Computed values

cubic TaCoSr₂O₆ in Fm3̄m, no. 225 by r2SCAN -> ρ 7.25 g/cm³, cohesive energy per atom 6.16 eV atom⁻¹
tetragonal HfSc₂Au₂Ba₄O₈ in I4/mmm, no. 139 by r2SCAN -> ρ 7.46 g/cm³, cohesive energy per atom 6.09 eV atom⁻¹
triclinic ScBi₁₆GdAs₆Te₁₈ in P1, no. 1 by r2SCAN+rVV10 -> ρ 7.58 g/cm³, energy relative to competing phases 97 meV/atom, cohesive energy per atom 2.95 eV atom⁻¹
Zn12As7Te2 in C2/m by r2SCAN -> ρ 5.61 g/cm³, energy relative to competing phases 68 meV/atom, cohesive energy per atom 2.23 eV atom⁻¹, Fermi-level density of states 0.18 per eV per atom
SrLaInSeS3 in Pmc21 by r2SCAN+rVV10 -> ρ 4.94 g/cm³, energy relative to competing phases 27 meV/atom, cohesive energy per atom 4.84 eV atom⁻¹
triclinic GaSc₈Cu₁₆Y₇Te₃₂ in P1, no. 1 by HSEsol -> ρ 6.01 g/cm³, energy relative to competing phases 43 meV/atom
trigonal Sn₂Zr₇N₆ in P3̄m1, no. 164 by r2SCAN -> ρ 7.45 g/cm³, cohesive energy per atom 6.59 eV atom⁻¹, Fermi-level density of states 0.333 per eV per atom
hexagonal Zn₃Cu₂Th in P6/mmm, no. 191 by r2SCAN -> ρ 9.39 g/cm³, energy relative to competing phases -18 meV/atom, cohesive energy per atom 3.33 eV atom⁻¹, Fermi-level density of states 0.44 per eV per atom
monoclinic Hf₂Lu₄Na₃RbO₁₂ in C2/m, no. 12 by r2SCAN -> ρ 6.72 g/cm³, energy relative to competing phases 58 meV/atom, cohesive energy per atom 6.33 eV atom⁻¹
Mg2Fe3Ni9P7 in P21/m by r2SCAN -> ρ 6.40 g/cm³, energy relative to competing phases -34 meV/atom, cohesive energy per atom 4.52 eV atom⁻¹, Fermi-level density of states 0.46 per eV per atom
rhombohedral VCuO₃ in R3c, no. 161 by r2SCAN+U -> ρ 5.53 g/cm³, energy relative to competing phases 70 meV/atom, Fermi-level density of states 0.14 per eV per atom
orthorhombic ZnPdLa in Pnma, no. 62 by r2SCAN -> ρ 7.99 g/cm³, energy relative to competing phases -28 meV/atom, cohesive energy per atom 3.89 eV atom⁻¹, Fermi-level density of states 0.73 per eV per atom